First-principles data

Calculations on Si2GeO6 [#21] (-2% biaxial strain in the (010) plane) with DFT (r2SCAN) yield a maximum first-shell bond length around silicon of 1.609 angstrom and a strain along the (010) plane normal of 2.436 %. Calculations on ordered Sn0.25Si0.75 [#31] with DFT (r2SCAN) yield a maximum first-shell bond length around silicon of 2.606 angstrom. Calculations on TiSi [#65] with DFT (PBE) yield a maximum first-shell bond length around silicon of 2.841 angstrom. Calculations on ordered Sn0.25Si0.25Ge0.5O2 [#2] (+0.5% biaxial strain in the (001) plane) with DFT (r2SCAN) yield a maximum first-shell bond length around silicon of 1.844 angstrom and a strain along the (001) plane normal of -0.340 %. With DFT (PBEsol), we obtain for ordered Hf0.25Ti0.75Si [#47] (-0.75% uniaxial strain along [001]) a maximum first-shell bond length around silicon of 2.898 angstrom and a mean lateral strain ε_lat of 0.294 %. Calculations on ordered NiSi0.25Ge0.75 [#6] (+2% uniaxial strain along [001]) with DFT (PBEsol) yield a maximum first-shell bond length around silicon of 2.446 angstrom and a mean lateral strain ε_lat of -0.627 %. Calculations on ordered TiSi0.5Ge0.5N2O [#1] (-0.5% biaxial strain in the (001) plane) with DFT (PBEsol) yield a maximum first-shell bond length around silicon of 1.748 angstrom and a strain along the (001) plane normal of 0.474 %. Calculations on ordered MoSi0.5Ge1.5 [#6] (+2% biaxial strain in the (001) plane) with DFT (r2SCAN) yield a maximum first-shell bond length around silicon of 3.067 angstrom and a strain along the (001) plane normal of -0.929 %. Calculations on orthorhombic TiNiSi [Pnma] (-1.5% biaxial strain in the (001) plane) with DFT (PBEsol) yield a maximum first-shell bond length around silicon of 2.585 angstrom and a strain along the (001) plane normal of 1.074 %. Calculations on Sn2GeSi7 [Cm] (+2% biaxial strain in the (010) plane) with DFT (PBE) yield a maximum first-shell bond length around silicon of 2.660 angstrom and a strain along the (010) plane normal of -0.855 %.